orthorhombic germanium(II) selenide, antimony substituting for germanium (Sb_Ge) by HSE (remark: this method missed its lab check) => maximum stable charge state 1 e, minimum stable charge state -1 e
AlIr (Pm3̄m), free-standing (110) slab, 0.64 nm thick,, 3 atomic planes, ordered array of 7.9 N adatoms per nm² on the upper surface, at 300 K, current flow in the [11̄0] direction by PBEsol on rescaled r2SCAN geometries (remark: not checked against measurements) => ballistic conductance per unit width for a Fermi level shift of -0.2 eV 6.13 G₀/nm, ballistic conductance per unit width for a Fermi level shift of -0.1 eV 5.94 G₀/nm, ballistic conductance per unit width for a Fermi level shift of +0.1 eV 4.64 G₀/nm, ballistic conductance per unit width for a Fermi level shift of +0.2 eV 3.86 G₀/nm
P21/c monoclinic phase of HfO₂ with Lu dopants on 3.12% of cation sites and Nb co-dopants on 3.12%, fully relaxed Hf₃₀LuNbO₆₄ supercell, one special quasi-random structure by r2SCAN+rVV10 => effective coordination number of oxygen 3.4, mean interatomic distance from O to its bonded neighbors 2.126 Å
single N₂ molecule on a suspended graphene membrane with a nanopore left by one missing six-membered ring and 6 oxygen atoms replacing the rim carbons, translocation transition state by r2SCAN+rVV10 => highest harmonic vibrational frequency of the guest (sheet fixed) 2477 1/cm, guest harmonic frequency ω (mode 2 in descending order, sheet held rigid) 171 1/cm, 3rd highest harmonic normal-mode frequency of the guest with all host atoms frozen 171 1/cm, harmonic frequency of the guest's 4th highest mode (frozen sheet) 168 1/cm, harmonic frequency of the guest's 5th highest mode (frozen sheet) 164 1/cm
LaPd2In (P63/mmc), r2SCAN structure by r2SCAN + Boltzmann transport with a constant mean free path (remark: this method missed its lab check) => low-field ordinary Hall constant at 295 K for a field applied along the a direction (positive if hole-like) -2.89 ×10⁻¹⁰ m³/C, ordinary weak-field Hall coefficient at 295 K with the field along the c axis (negative for electron-like carriers) -2.00 ×10⁻¹⁰ m³/C, directionally averaged low-field Hall coefficient R0 at T = 295 K -2.59 ×10⁻¹⁰ m³/C
In-Ga-Zn oxide (amorphous, 2:3:1 metal atomic ratio), In atom (neighbours O at 2.09, 2.11, 2.20, 2.25 and 2.32 Å; H at 2.00 Å; nearest metal In at 2.98 Å; 2.0 Å from the defect) at an O vacancy holding one H (charge 0; as H on metal; the missing O was bonded to 1 In and 2 Ga; nearest metals Ga at 1.8 Å, Ga at 1.9 Å, In at 2.2 Å, Ga at 3.5 Å and Ga at 3.8 Å) by LAK on r2SCAN geometries (remark: a learned potential made the glass; this form is never the stable one in HSE06) => s-projected atomic spin population (PAW sphere) -0.005 electrons, p component of the local spin magnetization in the PAW sphere -0.003 electrons, d spin density integrated over the atom's PAW sphere 0.002 electrons
polar orthorhombic (Pca21) HfO2 with Al on 12.5% of the cation sites and F on 6.25% of the anion sites, stress-free, one quasi-random Hf28Al4O60F4 cell, uniform polarization reversal through the tetragonal structure by GGA-PBEsol (remark: not checked against measurements; a more distorted form of the stress-free polar phase is lower; the tetragonal structure is distorted) => polarisation switching barrier 44.8 meV per formula unit, relative energy of the reversed state (initial state = 0, dopants not redistributed) 29.1 meV per formula unit, spontaneous polarization Ps (half the switched charge along c) 41.1 μC cm⁻²
Ta_Mo + H adatom pair in a suspended 2H-MoTe₂ monolayer by rev-vdW-DF2 (remark: the same atoms are lower as another defect; a lower bound, as the guest's own compounds aren't counted; not checked against measurements) => formation energy of the neutral defect in the Mo-rich limit, with Ta and H chemical potentials taken from bcc Ta and gaseous H₂ 0.41 eV, formation energy of the neutral defect in the Te-rich limit, with Ta and H chemical potentials taken from bcc Ta and gaseous H₂ -0.12 eV